formula	symmetry	method	average volume per atom [A^3/atom]
ordered Hg0.6Cd0.4Se	#166	DFT (r2SCAN)	23.6